Ba₂MgAsP (Cmc2₁) by derived from a search for surface states (r2SCAN) -> semi-local surface gap normalised to the bulk value, E_g,surf/E_g,bulk 100 %
ThNiSn (F-43m) by r2SCANh -> formation enthalpy -0.80 eV per atom
BaRh₃Si₂ (Imma), (010) facet by DFT (r2SCAN) -> γ_surf 1.51 J/m²
Li₆Mg (R3̄) by r2SCAN+rVV10 -> atomic volume 20.8 Å3/atom
La8Ir24Ga15Bi (Cmm2), (111) surface by DFT (r2SCAN) -> γ_surf 1.57 J/m²
chrysoberyl-type BeCr₂O₄ by hybrid DFT (HSE06) -> computed minimum vertical gap between the valence and conduction bands 4.65 eV
orthorhombic LaVO₃ by DFT (r2SCAN) -> theoretical density 6.56 g/cm3, energy above the convex hull of competing phases -53 meV/atom, cohesive energy E_c 6.71 eV per atom
InAlO₃ (P6₃/mmc) by evGW0 -> computed VBM–CBM gap 5.01 eV